Simulation summary

DFT-r2SCAN predicts that KTlPb (Imma) has a calculated VBM–CBM gap of 0.00 eV.

r²SCAN0 predicts that BaZnGaF7 (P2_1/c) has a magnetization M of 0.00 μ_B/atom.

DFT-r2SCAN predicts that NaGaTe2 (211) (I4/mcm) has a surface energy σ of 0.24 J/m^2.

Eliashberg theory (on r²SCAN's linear response, with PBEsol's spin-orbit correction) predicts that Na5Pb (C2/m) has a linear specific heat coefficient γel (r2SCAN, incl. any SOC correction) of 7.98 mJ/(mol K²), a superconducting transition temperature from anisotropic Eliashberg theory in r2SCAN, including any correction for spin-orbit coupling of 0.1 K, an EPC constant λ (r2SCAN, SOC-corrected where applicable) of 0.41, a Tc from the isotropic Eliashberg equations using r2SCAN with any SOC correction applied of 0.1 K, a r2SCAN London penetration depth λL in the clean limit, including any SOC correction of 80 nm and a clean-limit coherence length (r2SCAN, with any SOC correction) of 4144 nm.

DFT-r2SCAN gives Zr2AlN (Cmcm) a magnetization M of 0.00 μ_B/atom.

DFT-r2SCAN predicts that Sr2W2N5 (C2/m) has a bulk elastic modulus of 114 GPa.

r²SCANh, of the electrons alone, at long wavelengths gives Y2ZnO4 (C2/m) a refractive index anisotropy (Δn) of 0.057 and an optical index n of 1.901.

DFT-PBEsol gives Sn4SbSe7 (Cm) a heat of formation of -0.34 eV per atom.

DFT-HSE06 predicts that HoAl3Cl12 (P3_112) (remark: 4f levels left out) has a calculated VBM–CBM gap of 5.76 eV.

DFT-r2SCAN gives Ca2Zn7Ga (Amm2) a bulk elastic modulus of 64 GPa.

MPB, on r²SCAN with the gap of HSE06 gives CsGaPH (P3m1) a minimum center-to-center spacing of two waveguides at a wavelength of 1550 nm of 1549 nm.

DFT-r2SCAN gives La2InO2 (I4/mmm) (remark: without scattering by spins) a κL along a at 300 K (BTE, r2SCAN) of 4.28 W m-1 K-1, a b-axis lattice thermal conductivity at 300 K from the Boltzmann transport equation with r2SCAN of 4.28 W m-1 K-1, a lattice thermal conductivity along the c axis at 300 K (BTE, r2SCAN) of 1.17 W m-1 K-1, a Tr(κL)/3 of the isotopically pure material at 300 K (BTE, r2SCAN functional) of 3.25 W m-1 K-1 and a largest eigenvalue of κ_lat (r2SCAN, phonon BTE, T = 300 K) of 4.28 W m-1 K-1.

DFT-r2SCAN predicts that LaAg2Al3 (P6/mmm) has a V/N of 19.9 A^3/atom.

DFT-r2SCAN predicts that LuPtSi (201) (Pnma) has a work function of 3.76 eV.

DFT-r2SCAN predicts that LiAu4In (C2/m) has a V/N of 17.5 A^3/atom.

DFT-r2SCAN predicts that Y2CuS (Cmcm) has a shear modulus μ of 39 GPa and a Young's modulus of 102 GPa.